Simulation summary

When an atomically thin sheet of ReMoS4 (C2/m) (2 layers) is calculated with PBE+D3(BJ), the mean distance to the nearest neighbour is 2.386 Å, the height between the outermost atoms is 9.324 Å and the mean spacing of the layers is 6.032 Å. When the (001) face of anatase-type zirconium(IV) oxide (10.8 Å film) is calculated with PBE, the mean distance to the nearest neighbour is 2.084 Å, the distance between the film's outermost nuclei is 9.101 Å and the shortest distance between two atoms is 2.078 Å. When an atomically thin sheet of BiScSb2Te6 (Cm) (3 layers) is calculated with rVV10, the mean distance to the nearest neighbour is 3.003 Å, the height between the outermost atoms is 28.19 Å and the mean spacing of the layers is 10.37 Å. We ran PBE on the (001) face of KSbS2 (C2/c) (8.9 Å film) and found that its mean distance to the nearest neighbour is 2.635 Å, its distance between the film's outermost nuclei is 6.452 Å and its shortest distance between two atoms is 2.370 Å. When a sheet of ReSTe (R3m) (3 layers) is calculated with PBE+D3(BJ), the mean distance to the nearest neighbour is 2.504 Å, the height between the outermost atoms is 16.96 Å and the mean spacing of the layers is 6.707 Å. When the (010) face of orthorhombic zinc germanium dinitride (Pna2_1) (9.7 Å film) is calculated with PBE, the mean distance to the nearest neighbour is 1.880 Å, the distance between the film's outermost nuclei is 8.480 Å and the shortest distance between two atoms is 1.774 Å. When the (11-20) face of Al2GaIn2As5 (R3m) (6.2 Å film) is calculated with PBEsol, the mean distance to the nearest neighbour is 2.483 Å, the distance between the film's outermost nuclei is 4.850 Å and the shortest distance between two atoms is 2.426 Å. When an atomically thin sheet of gallium monosulfide (GaS) (P6_3mc) (3 layers) is calculated with r2SCAN+D3(BJ), the mean distance to the nearest neighbour is 2.326 Å, the height between the outermost atoms is 20.08 Å and the mean spacing of the layers is 7.751 Å.